Q: What does r2SCAN+rVV10 give for a Si dangling bond (backed by three Si) near the interface of HfSiO4 on Si(001) (0.6 Å into the Si from interface 1, the upper (001) face of Si against HfSiO4, total charge 0, reaction: Si• + H2S → Si-SH + H) (remark: one path at one site in one model; the released atom ends up bonded, not free; an end point may not be fully relaxed; not checked against measurements)?
A: The energy of the final state relative to the neutral dangling bond alone and H2S in the gas is 0.22 eV.